Crystal; Space group; System; Theory; Remark; Result
ZrSc2SrO6; #14; -; HSE06; -; calculated electronic band gap 4.50 eV
In2ScN3; #156; -; PBEsol; -; "elastic constant C33 231.1 GPa; elastic constant C44 38.53 GPa"
MoNb3O8; #65; -2% biaxial strain parallel to (100); PBEsol; -; "D(E) averaged from about 0.4 eV below to about 0.4 eV above EF 0.448 states/eV per atom; DOS spin polarization near EF 0.82 %; largest local magnetic moment (spin contribution) 0.597 μB"
SnHfMg2O6; #123; -; PBEsol; -; calculated electronic band gap 0.80 eV
In2SbAlAs4; #156; same cell size and shape as In2GaAlAs4; PBE; -; D(E) averaged from about 0.2 eV below to about 0.2 eV above EF 0.229 states/eV per atom
potassium chromite; #12; -2% biaxial strain parallel to (100); PBEsol; -; magnetic moment 0.00 μB per atom
ordered GeS0.25Se0.25Te0.5; #6; -; PBEsol; -; calculated electronic band gap 0.00 eV
Zn5STe4; R3m; -; LAK; doubtful: it includes the strain energy of another functional's geometry; heat of formation -0.65 eV/atom
L21 SnCuRh2; -; -; PET-OMat-S (machine-learned potential); -; bulk modulus 173 GPa
La2YLuO6; Pm; -; SevenNet-0 (machine-learned potential); -; cell volume per atom 15.4 Å³/atom
Ni6ScAsP3; #187; uniaxial strain ∥ [0001]: -2.4%; PBE; -; calculated electronic band gap 0.00 eV
ordered Ta2.5Nb2.5Si3; #82; +2.4% biaxial strain parallel to (001); PBE; -; "D(E) averaged from about 0.4 eV below to about 0.4 eV above EF 0.421 states/eV per atom; energy relative to the unstrained structure 21.74 meV atom⁻¹; mean in-plane stress (negative in compression) 8.861 GPa"